{"formula": "WB2", "sg": "Pmmn", "xc": "DFT (r2SCAN)", "real part of the dielectric constant at a wavelength of 633 nm": 8.3, "imaginary part of the dielectric function at 633 nm": 20}
{"formula": "ScTi2PtN", "sg": "I4/mcm", "xc": "DFT (r2SCAN)", "real part of the dielectric constant at a wavelength of 633 nm": 1.9, "imaginary part of the dielectric function at 633 nm": 25}